Calculated properties

Crystal, System, Method, Remark, Reacting O-Si distance at the transition state [Å], Reacting C-N distance at the transition state [Å], Reacting Si-N distance at the transition state [Å]
amorphous Si3N4 with 4.3 NH2 and 4.3 NH per 100 Å² of surface, "reaction Mo(CO)6 → MoC6O6(NH2)* (in which the surface's Si-N bond parts, with what it took from the surface in brackets) at a full inhibitor layer of methanesulfonic acid (bound by MeSO3H + NH2* → CH3SO3* + NH3; 3.4 per nm²), less one molecule per cell,, simulation cell cross-section 1.16 nm²", r2SCAN+rVV10, one patch of a glass that a learned potential made; the slab has a lower form, 2.03, 1.45, 1.99